Simulation summary

GAM predicts that LiInGeS4 (I-4, No. 82) has a calculated energy band gap of 2.71 eV.